Calculated properties

PBEsol on HSE06 geometries gives the fluorine interstitial paired with fluorine substituting for oxygen in monoclinic zirconium dioxide (charge -1, spin 1/2, on the O site with 3 Zr at a mean 2.09 Å, about C1 symmetry, nucleus: Zr with 7 O at 2.07 to 2.32 Å, 3.37 Å from the atom with the most spin) (remark: not checked against measurements) a CQ(⁹¹Zr) of -17.3 MHz.
DD-PBE0 on HSE06 geometries predicts that strontium substituting for hafnium paired with carbon substituting for oxygen in HZO (HfZrO₄) (Pc) (polar orthorhombic phase, Hf and Zr in alternate (001) planes, charge -1, spin 1/2, on the O site with 2 Hf and 1 Zr at a mean 2.11 Å, about C1 symmetry, nucleus: Zr with 7 O at 2.05 to 2.30 Å, 3.55 Å from the atom with the most spin) has a CQ(⁹¹Zr) of -29.1 MHz and a net spin within the atom's Voronoi cell of 0.008 electrons.
PBEsol on HSE06 geometries gives the hydrogen interstitial paired with aluminum substituting for silicon in zirconium orthosilicate (ZrSiO₄) (I4₁/amd) (charge -1, spin 1/2, about C1 symmetry, nucleus: Zr with 8 O at 2.17 to 2.34 Å and 1 H at 2.49 Å, with the most spin) (remark: not checked against measurements; this charge is never the stable one) a CQ(⁹¹Zr) of -42.8 MHz.
DD-PBE0 on HSE06 geometries gives zirconium substituting for hafnium paired with carbon substituting for oxygen in baddeleyite-type hafnia (charge +3, spin 1/2, on the O site with 3 Hf at a mean 2.08 Å, about C1 symmetry, nucleus: Zr with 6 O at 2.01 to 2.22 Å and 1 C at 2.63 Å, part of the defect, 2.63 Å from the atom with the most spin) a CQ(⁹¹Zr) of 49.1 MHz and a net spin within the atom's Voronoi cell of 0.006 electrons.